First-principles data

With SevenNet-0 (machine-learned potential), we obtain for Na₃PN₂O₆ in No. 44 an elastic Debye temperature of 246.7 K.
With PET-OMat-S (machine-learned potential), we obtain for VHfO₄ in No. 14 an elastic Debye temperature of 555.0 K.
With LDA, we obtain for In₂AgCuSe₄ in No. 82 an elastic Debye temperature of 207.5 K.
With PBE, we obtain for AlIn₆BN₂P₆ in No. 44 (remark: doubtful) an elastic Debye temperature of 354.0 K.
With PET-MAD-S 1.6 (machine-learned potential), we obtain for ordered Na₂Mo₀.₅W₀.₅O₄ in No. 216 an elastic Debye temperature of 371.9 K.
With MACE-MPA-0 (machine-learned potential), we obtain for HfSn2SiO8 in Pmmm an elastic Debye temperature of 549.8 K.
Calculations on L12 Ni₃Cu with MACE-MPA-0 (machine-learned potential) yield an elastic Debye temperature of 450.2 K.
With EAM (force field), we obtain for Ag3Pd in Pm-3m an elastic Debye temperature of 241.7 K.